Simulation summary

Compound & Symmetry & Case & Theory & Remark & Result \\
\hline
BaPt$_{2}$Zn$_{2}$ intermetallic & I4/mmm, no. 139 & K atom occupying a Ba lattice site, 1 in every 5 substituted & HSE & - & substitution energy 1.9 eV \\
YNiGa & Pnma & (010) surface, 8.5 Å film & v2-sregTM & - & work function 3.8 eV \\
1T-titanium ditelluride & - & Zr atom occupying a Ti lattice site, 1 in every 9 substituted & r²SCAN+D3(BJ) & - & lattice constant a 3.800 Å; lattice constant c 6.586 Å; mean distance from the doped site to its 6 nearest neighbours 2.858 Å; change in volume per atom 1.621 % \\
Pt3Si & Pnma & Co substituting for Pt (site 2 of 2), 1 in 24 & HSE & doubtful: it includes the strain energy of another functional's geometry & substitution energy 0.2 eV \\
Fe$_{2}$Pt$_{2}$PdNi$_{3}$ intermetallic & P4mm, no. 99 & neutral Ni vacancy defect (next to 4 Fe, 4 Ni and 4 Pt), 32-atom supercell, elemental reference states & SOGGA & doubtful: it includes the strain energy of another functional's geometry & defect formation energy 2.0 eV \\
Ca2Rh2Zn & C2/c & - & GGA-PBEsol & - & elastic Debye temperature 266.4 K \\
LaScZn$_{2}$ intermetallic & P4/mmm, no. 123 & (110) surface plane, 4.9 Å thick layer & HSE12s & - & density of states within about 0.2 eV of the Fermi level 1.063 states/eV per atom \\
Y$_{4}$In$_{2}$O (yttrium indium oxide) & P2$_{1}$/m, no. 11 & - & r²SCAN & - & volume 26 Å³ per atom \\
CdSn$_{3}$Se$_{4}$ (cadmium tin selenide) & R$\bar{3}$m, no. 166 & (10$\bar{1}$0) surface plane, 3.6 Å thick layer & LDA & - & ionization potential 4.9 eV \\
CaRh$_{2}$Al$_{2}$ intermetallic & P4/mbm, no. 127 & - & HSE & - & computed band gap 0.0 eV \\
Fe$_{4}$CoPt$_{2}$Ni intermetallic & P4mm, no. 99 & (110) surface plane, 5.7 Å thick layer & HSE & - & computed band gap 0.0 eV \\
Ba$_{3}$CaO$_{4}$ (barium calcium oxide) & Pm$\bar{3}$m, no. 221 & - & GGA-PBEsol & - & volume 19 Å³ per atom \\
NbPtS3Se & Pm & neutral Pt vacancy, 24-atom cell, from the pure elements & r²SCAN+D3(BJ) & - & defect formation energy 0.6 eV \\
WPt$_{12}$ intermetallic & Im$\bar{3}$, no. 204 & - & WC & - & density of states within about 0.4 eV of the Fermi level 1.105 states/eV per atom \\
(010)-oriented CFe$_{2}$Sc$_{2}$Sn$_{2}$ surface & C2/m, no. 12 & 5.1 Å thick layer & PBEsol+DMFT & - & largest lasting moment of a d shell in the paramagnet 1.171 μB; largest instantaneous moment of a d shell 2.040 μB; mass enhancement of the quasiparticles 2.520 \\
BaAg$_{2}$ intermetallic & P6/mmm, no. 191 & (11$\bar{2}$0) surface plane, 14.4 Å thick layer & HSE & doubtful: it includes the strain energy of another functional's geometry & surface energy 0.6 J/m² \\
Ba$_{6}$Ag$_{5}$Ga intermetallic & C2/m, no. 12 & - & BEEF-vdW & - & density of states within about 0.4 eV of the Fermi level 0.807 states/eV per atom \\
La$_{3}$MnGaSe$_{7}$ (lanthanum manganese gallium selenide) & P6$_{3}$, no. 173 & P atom occupying a Se lattice site (site 2 of 3), 1 in every 28 substituted & GGA-PBEsol & not the ground state & substitution energy 1.9 eV \\
(001)-oriented silver metaborate surface & C2/c, no. 15 & 7.6 Å thick layer & HSE12 & - & ionization potential 7.7 eV \\
Pt3NiSe8 & R-3m & Au substituting for Pt, 1 in 12 & vdW-DF3-opt2 & doubtful: it includes the strain energy of another functional's geometry & substitution energy 1.5 eV \\
Ag$_{2}$NiO$_{2}$ (silver nickel oxide) & R$\bar{3}$m, no. 166 & - & r²SCAN & - & density of states within about 0.4 eV of the Fermi level 0.362 states/eV per atom; largest spin moment on one atom 0.820 μB \\
UBi$_{2}$O$_{6}$ (uranium bismuth oxide) & P$\bar{3}$m1, no. 164 & - & r²SCAN & - & energy of formation -2.2 eV per atom \\
tetragonal N$_{3}$Nb$_{4}$ & - & Li atom occupying a Nb lattice site (5-fold site), 1 in every 20 substituted & HSE & doubtful: it includes the strain energy of another functional's geometry & substitution energy 0.3 eV \\
Cs$_{2}$TlSb (cesium thallium antimonide) & P2$_{1}$/m, no. 11 & - & GLLB-SC & - & computed widest gap near the Fermi level 1.381 eV; computed gap between filled and empty levels 1.381 eV \\